formula & space group & functional & bulk modulus B [GPa] \\
\hline
Pd4SnPbGe2 & Cc & PET-OMAD-S (machine-learned potential) & 116 \\